SCAN gives neutral S(C) in Al2CS (R3m, #160) (relative to the pure elements, supercell of 28 atoms) (remark: doubtful: it includes the strain energy of another functional's geometry) a formation energy of -0.46 eV. PBEsol predicts that baddeleyite-type titania (P2_1/c, #14) has a unit-cell parameter a of 4.784 Å, a unit cell dimension b of 4.866 Å, a c-axis lattice parameter of 5.005 Å, a theoretical density of 4.624 g/cm³, an average nearest-neighbor distance of 1.914 Å and an interaxial angle β in the conventional cell of 100.0 deg. Experimentally, it has a density of 4.72 g/cm³ (akaogiite). PET-MAD-S 1.6 (machine-learned potential) predicts that the (010) surface of Ag2GeS3 (Cmc21) (3.5 Å film) has a surface energy of 0.26 J/m². r2SCAN gives praseodymium sesquioxide(0001) surface (P-3m1, #164) (5.9 Å thick film) a net spin moment of 0.80 Bohr magnetons per atom.